DFT results

Compound & Space group & System & Method & Remark & Specific surface energy [J m-2] \\
\hline
Sc2Pd2Sn & R-3m & (0001) surface, 9.8 Å film & rMS-RPBEl & doubtful: it includes the strain energy of another functional's geometry & 1.26 \\
tetragonal Ag$_{3}$Pd$_{4}$ & I4/mmm, #139 & (101) surface plane, 8.3 Å slab & EAM (force field) & - & 1.43 \\
tetragonal RhIr$_{3}$ & I4/mmm, #139 & (100) surface plane, 9.5 Å slab & HSE06 & doubtful: it includes the strain energy of another functional's geometry & 3.20 \\
orthorhombic Sn$_{2}$Ta & Fddd, #70 & (010) surface plane, 7.3 Å slab & HSE06 & doubtful: it includes the strain energy of another functional's geometry & 1.37 \\
L12 Pd$_{3}$Fe & - & (311) surface plane, 5.8 Å slab & HSE03 & doubtful: it includes the strain energy of another functional's geometry & 1.63 \\
hexagonal YCaS$_{2}$ & P6$_{3}$/mmc, #194 & (11$\bar{2}$0) surface plane, 9.7 Å slab & SevenNet-0 (machine-learned potential) & - & 0.72 \\
trigonal Na$_{2}$K$_{3}$RbAs$_{2}$ & P3m1, #156 & (11$\bar{2}$0) surface plane, 10.6 Å slab & HSE06 & - & 0.30 \\
monoclinic Pt$_{4}$Sr$_{3}$Ge$_{2}$ & C2/m, #12 & (110) surface plane, 7.9 Å slab & r²SCAN+D3(BJ) & - & 1.16 \\
trigonal Ti$_{2}$HfC$_{2}$N & P3m1, #156 & (11$\bar{2}$0) surface plane, 6.2 Å slab & PBEsol & - & 3.55 \\
tetragonal Pt$_{4}$V & I4/m, #87 & (110) surface plane, 8.7 Å slab & MEAM (force field) & - & 2.79 \\
MgSeO4 & I-4 & (100) surface, 8.1 Å film & r²SCAN & - & 0.35 \\
trigonal Mn$_{2}$SrF$_{6}$ & P$\bar{3}$1m, #162 & (10$\bar{1}$1) surface plane, 10.5 Å slab & PBEsol & - & 0.40 \\
orthorhombic BaAsF & Cmcm, #63 & (001) surface plane, 10.8 Å slab & r²SCAN+SOC & doubtful: it includes the strain energy of another functional's geometry & 0.43 \\
L12 TiPd3 & Pm-3m & (311) surface, 5.8 Å film & PET-OMat-S (machine-learned potential) & - & 1.82 \\
tetragonal Cr$_{5}$Mo$_{4}$ & I4/mmm, #139 & (110) surface plane, 18.9 Å slab & MS1 & doubtful: it includes the strain energy of another functional's geometry & 2.93 \\
Li2CaAg2As2 & R-3m & (10-11) surface, 11.2 Å film & r²SCAN & - & 0.89 \\
tetragonal ZnAg$_{2}$SiO$_{4}$ & I$\bar{4}$, #82 & (100) surface plane, 9.9 Å slab & LDA & doubtful: it includes the strain energy of another functional's geometry & 1.07 \\
monoclinic ZnHgSe$_{2}$ & Cm, #8 & (010) surface plane, 10.3 Å slab & HISS & doubtful: it includes the strain energy of another functional's geometry & 0.28 \\
Hf2AsP & R3m & (11-20) surface, 7.3 Å film & r²SCAN & - & 1.82 \\
rhombohedral magnesium zirconium trioxide & R$\bar{3}$, #148 & (11$\bar{2}$0) surface plane, 10.7 Å slab & rigid-ion Morse (force field) & - & 2.12 \\
orthorhombic Ga$_{5}$PSb$_{4}$ & Imm2, #44 & (010) surface plane, 10.6 Å slab & PET-OMat-S+D3(BJ) (machine-learned potential) & - & 0.72 \\
orthorhombic Ba$_{5}$P$_{4}$ & Cmce, #64 & (001) surface plane, 8.3 Å slab & PBEsol & - & 0.43 \\
orthorhombic ScYGe$_{2}$ & Pmc2$_{1}$, #26 & (110) surface plane, 9.4 Å slab & PBEsol & - & 1.42 \\
trigonal WTaTi & P3m1, #156 & (11$\bar{2}$0) surface plane, 11.3 Å slab & r²SCAN+D3(BJ) & - & 3.08 \\
BaPdO3 & P63mc & (10-10) surface, 9.8 Å film & PBEsol & - & 0.49 \\
InVSe2 & P-6m2 & (11-20) surface, 9.8 Å film & PBEsol & - & 0.88 \\
orthorhombic PbSr$_{2}$ & Pnma, #62 & (001) surface plane, 15.1 Å slab & PBEsol & - & 0.56 \\
orthorhombic W$_{2}$Si & Fddd, #70 & (010) surface plane, 8.4 Å slab & HISS & doubtful: it includes the strain energy of another functional's geometry & 3.07 \\
tetragonal In$_{5}$Hf$_{2}$ & P4/mbm, #127 & (100) surface plane, 15.3 Å slab & r²SCAN+SOC & - & 1.28 \\
HfTiNiSi2 & I-4m2 & (100) surface, 7.6 Å film & PET-OMat-S+D3(BJ) (machine-learned potential) & - & 2.33 \\
CeCoC2 & Cc & (010) surface, 7.8 Å film & SevenNet-0 (machine-learned potential) & - & 1.27 \\
orthorhombic Bi$_{2}$SnBa$_{2}$ & Immm, #71 & (001) surface plane, 5.1 Å slab & HISS & doubtful: it includes the strain energy of another functional's geometry & 0.71 \\